Computed values

compound, system, method, remark, result
the reaction Ir(acac)(CO)2* → Ir(CH3C(O)CC(CH3)O)(CO)2* + H* on Ir(111) precovered with 15.5 Zn per nm², "1.61 nm² cell, acac: acetylacetonate", r2SCAN+rVV10//rev-vdW-DF2, the same calculation in rev-vdW-DF2 missed its lab check on clean surfaces' barriers, "intrinsic activation energy of the surface step, from the adsorbed reactant 2.69 eV; E_a,app (from the gas-phase reactant) 1.55 eV"
Si3N4 on the polar faces of Al0.25Ga0.75N, N atom (bonded to 1 H at 1.02 Å and 2 Si at 1.75 to 1.81 Å; 2.7 Å from the defect's centre; 2.2 Å into the amorphous Si3N4 from the interface at the N face (000-1) of Al0.25Ga0.75N) at an N vacancy (charge 0; spin moment 1 μB; 3.7 Å into the amorphous Si3N4 from the interface at the N face (000-1) of Al0.25Ga0.75N) in a stack, r2SCAN ΔSCF on HSE06 geometries, atoms' shifts narrowly missed their lab check; one small model of the interface; the mean of any spin-split line; the carrier is trapped on other atoms nearby, change in the same atom's N 1s binding energy on introducing the defect -0.03 eV